{"formula": "GaN(10-10), with one F on each top Ga and one H on each top N", "case": "O atom (in Cl2MoO2; bonded to Mo, and to Ga of the surface) of reacted MoO2Cl2 (turned into Cl2FMoO2 (with F from the slab, on F and Ga)), at a coverage of 1.01/nm²", "xc": "HSE06 ΔSCF on r2SCAN+rVV10 geometries", "remark": "not checked against measurements; other products may be lower", "chemical shift ΔEb of the oxygen 1s binding energy relative to oxygen bonded to molybdenum in MoO2Cl2 vapour [eV]": -1.37}
{"formula": "hydroxylated α-cristobalite SiO2(101) (single silanols, 4.9 OH/nm²)", "case": "O atom (in CoHO2; bonded to H and O) of the adsorbed product of the step O-Co(C5H5)* + H2O2 → O-Co(OOH)* + CpH (earlier: CoCp2 binds at O-H and loses Cp as CpH), at a coverage of 0.61/nm²", "xc": "HSE06 ΔSCF on r2SCAN+rVV10 geometries", "remark": "not checked against measurements; the product may have lower forms", "ΔEB(O 1s) relative to gas-phase H2O2 (O bonded to H and O) [eV]": -2.29}
{"formula": "Si(100)-(2×1):Cl with Cl–Si–Si–Cl dimers", "case": "O atom (in C4H11O3P; bonded to H and P; donating an H bond to Cl; one of 2 alike) of reacted BuPO3H2 (bonded to the surface, from which Cl came loose), at a coverage of 0.42/nm²", "xc": "HSE06 ΔSCF on r2SCAN+rVV10 geometries", "remark": "not checked against measurements; other products may be lower", "core-level O 1s binding-energy shift (relative to O bonded to H and P in gaseous BuPO3H2) [eV]": -0.45}
{"formula": "SiO2 on Si(001) under 1.5% biaxial compression", "case": "O atom (bonded to 2 Si at 1.64 to 1.68 Å with an angle of 135°; 3.0 Å from the defect's centre; 0.4 Å into the Si from the interface) at a Si vacancy (charge -1; spin moment 1 μB; 2.1 Å into the Si from the interface) in a stack", "xc": "HSE06 ΔSCF", "remark": "atoms' shifts narrowly missed their lab check; one small model of the interface; the mean of any spin-split line; includes this model's interface dipole", "ΔEB(O 1s) referenced to the average line position inside the a-SiO2 layer without the defect [eV]": -2.22}
{"formula": "amorphous gallium zinc oxide with an atomic Ga:Zn ratio of 2:1", "case": "O atom (neighbours Ga at 1.81 Å (which has 4 O), Ga at 1.90 Å (3 O), Zn at 1.90 Å (4 O); 2.82 Å from the defect) at an O vacancy holding one H (charge -1; as H on metal; the missing O was bonded to 2 Ga and 1 Zn; nearest metals Ga at 1.6 Å, Zn at 1.8 Å, Ga at 3.1 Å, Zn at 3.4 Å and Ga at 3.5 Å)", "xc": "LAK ΔSCF on r2SCAN geometries", "remark": "not checked against measurements; a learned potential made the glass; metals trap two of the electrons; without the cell's charged background, about 0.2 eV higher per unit of positive charge", "O 1s chemical shift in binding energy, referenced to the average of all O sites in the defect-free film [eV]": -0.67}
{"formula": "Al2O3 on cation-terminated In0.5Ga0.5As(001)", "case": "O atom (bonded to 1 Al at 1.80 Å, 1 Ga at 2.00 Å and 1 In at 2.14 Å; 5.0 Å from the defect's centre; 0.1 Å into the amorphous Al2O3 from the interface) at an O vacancy (charge 0; at the interface) in a stack", "xc": "PBEsol ΔSCF on HSE06 geometries", "remark": "atoms' shifts narrowly missed their lab check; one small model of the interface; the alloy is an ordered stand-in; includes a wider rearrangement of the stack; its carriers may lie in a trap of the stack's own; atoms move off their sites", "ΔEB(O 1s) referenced to the average line position inside the a-Al2O3 layer without the defect [eV]": -0.71, "oxygen 1s chemical shift excluding final-state screening, referred to the average photoemission line inside the amorphous Al2O3 film without the defect [eV]": 0.73, "O 1s binding energy shift arising from final-state effects, relative to the average line inside the amorphous Al2O3 in the absence of the defect [eV]": -1.44}
{"formula": "Hf0.5Zr0.5O2 on Si(001) with an interfacial SiO2 layer", "case": "O atom (bonded to 2 Si at 1.61 to 1.70 Å with an angle of 160°; 1.7 Å from the defect's centre; at the Si/SiO2 interface at the channel's lower face) at a Si dangling bond (backed by two Si and one O) (charge -1; 0.1 Å into the Si from the Si/SiO2 interface at the channel's lower face) in a stack", "xc": "r2SCAN ΔSCF on HSE06 geometries", "remark": "atoms' shifts narrowly missed their lab check; one small model of the interface", "EB(O 1s) − mean EB(O 1s, interior of defect-free a-SiO2 on the upper channel face) [eV]": -2.22}
{"formula": "bilayer of a-Al2O3 on top of a-InGaZn4O7", "case": "O atom (bonded to 1 Al at 1.79 Å, 2 Zn at 1.93 to 1.97 Å and 1 Mg at 2.17 Å; bonded to the added Mg; 0.5 Å into the amorphous InGaZn4O7 from the interface) at Mg on Zn's site with added H (charge +1; 2.2 Å into the amorphous InGaZn4O7 from the interface) in a stack", "xc": "r2SCAN ΔSCF on HSE06 geometries", "remark": "atoms' shifts narrowly missed their lab check; one small model of the interface", "ΔEB(O 1s) referenced to the average line position inside the a-InGaZn4O7 layer without the defect [eV]": 0.81}
{"formula": "a-In–Ga–Zn–O with cation ratio In:Ga:Zn = 2:1:3", "case": "O atom (neighbours Zn at 1.83 Å (which has 4 O), Zn at 1.87 Å (4 O), In at 2.08 Å (5 O)), melt-quench model no. 7, without defects", "xc": "r2SCAN ΔSCF", "remark": "not checked against measurements; a learned potential made the glass", "O 1s chemical shift in binding energy, referenced to the average of all O sites in the defect-free film [eV]": -0.64}
{"formula": "a-In–Ga–Zn–O with cation ratio In:Ga:Zn = 4:1:1", "case": "O atom (of a hydroxyl; neighbours Zn at 2.12 Å (which has 5 O), In at 2.18 Å (5 O), In at 2.34 Å (6 O); H at 0.987 Å; 0.99 Å from the defect) at interstitial H (charge +1; as a hydroxyl; nearest metals In at 2.5 Å, Zn at 2.5 Å, In at 2.6 Å, In at 2.8 Å and In at 3.0 Å)", "xc": "HSE06 ΔSCF on r2SCAN geometries", "remark": "a learned potential made the glass; without the cell's charged background, about 0.2 eV higher per unit of positive charge", "O 1s chemical shift in binding energy, referenced to the average of all O sites in the defect-free film [eV]": 1.95}
{"formula": "monoclinic HfO2(001) on amorphous SiO2", "case": "O atom (bonded to 2 Si at 1.60 to 1.61 Å with an angle of 138°; 5.3 Å from the defect's centre; 4.5 Å into the amorphous SiO2 from the interface) at an O vacancy (charge 0; 2.0 Å into the amorphous SiO2 from the interface) in a stack", "xc": "HSE06 ΔSCF", "remark": "atoms' shifts narrowly missed their lab check; one small model of the interface", "defect-induced shift in the O 1s binding energy of the same atom [eV]": -0.13}
{"formula": "amorphous indium gallium oxide with an atomic In:Ga ratio of 1:2", "case": "O atom (neighbours Ga at 1.88 Å (which has 5 O), In at 2.16 Å (5 O), In at 2.20 Å (5 O), Ga at 2.20 Å (5 O); 1.39 Å from the defect) at an O vacancy (charge 0; the missing O was bonded to 2 In and 2 Ga; nearest metals In at 1.8 Å, Ga at 2.1 Å, Ga at 2.1 Å, In at 2.6 Å and Ga at 3.3 Å)", "xc": "HSE06 ΔSCF on r2SCAN geometries", "remark": "not checked against measurements; a learned potential made the glass", "O 1s chemical shift in binding energy, referenced to the average of all O sites in the defect-free film [eV]": 0.21}
{"formula": "amorphous In2O3", "case": "O atom (neighbours In at 2.12 Å (which has 6 O), In at 2.15 Å (6 O), In at 2.21 Å (6 O)), defect-free, quenched sample 5", "xc": "LAK ΔSCF on r2SCAN geometries", "remark": "not checked against measurements; a learned potential made the glass", "O 1s chemical shift in binding energy, referenced to the average of all O sites in the defect-free film [eV]": -0.03}
{"formula": "a-In–Ga–Zn–O with cation ratio In:Ga:Zn = 2:2:1", "case": "hydroxyl's O at interstitial H (charge -1; with two electrons trapped on metals)", "xc": "LAK ΔSCF on r2SCAN geometries", "remark": "a learned potential made the glass; without the cell's charged background, about 0.2 eV higher per unit of positive charge; some sites may ionize in a larger cell; some sites aren't minima in HSE06; some sites include a lasting rearrangement of the glass; most sites are probably less stable than at charge +1", "avg. ΔBE(O 1s) (33 sites, vs. mean O BE of the defect-free film) [eV]": 1.09, "shift in O 1s core-electron binding energy (ΔCEBE) from the O average of the film without defects, minimum of 33 sites [eV]": 0.13, "highest O 1s core-level shift among 33 sites, relative to the mean O 1s binding energy of the defect-free film [eV]": 2.29, "O 1s core-level shift (CLS) averaged over the 5 sites with 2 In as bonded neighbours and referenced to the mean O binding energy in the defect-free film [eV]": 0.64}
{"formula": "hydroxylated monoclinic (-111) HfO2 with surface densities of 2.3 × 10¹⁴ cm⁻² terminal OH, 2.3 × 10¹⁴ cm⁻² bridging OH and 2.3 × 10¹⁴ cm⁻² H2O", "case": "O atom (bonded to C, and to Hf of the surface; accepting an H bond from O) of intact adsorbed acetylacetone (enol), at a coverage of 0.76/nm²", "xc": "r2SCAN ΔSCF on r2SCAN+rVV10 geometries", "remark": "not checked against measurements; at best metastable, as a reacted form is lower", "O 1s XPS chemical shift from O bound to C in gas-phase acetylacetone (Hacac) [eV]": 0.19, "initial-state part of the O 1s shift (relative to O bonded to C in gaseous Hacac) [eV]": 1.43, "final-state (screening) contribution to the O 1s core-level binding-energy shift relative to O bonded to C in gaseous Hacac [eV]": -1.24}
{"formula": "TiN(111)/orthorhombic Hf0.5Zr0.5O2/TiN(111) stack with 5.6 additional O atoms per nm²", "case": "O atom (bonded to 2 Hf at 2.10 to 2.29 Å and 3 Ti at 2.14 to 2.40 Å; 3.3 Å from the defect's centre; 1.5 Å outside the electrode's outer plane that the polarization points towards) at F on O's site (3.8 Å into the orthorhombic Hf0.5Zr0.5O2 from the electrode's outer plane that the polarization points towards) in a stack", "xc": "PBEsol ΔSCF on r2SCAN geometries", "remark": "atoms' shifts narrowly missed their lab check; one small model of the interface; the oxide has a head-to-head domain wall", "defect-induced shift in the O 1s binding energy of the same atom [eV]": 0.07, "initial-state O 1s binding energy shift relative to the same atom in the defect-free structure [eV]": 0.11, "final-state relaxation contribution to the O 1s BE shift vs. the same atom with no defect [eV]": -0.04}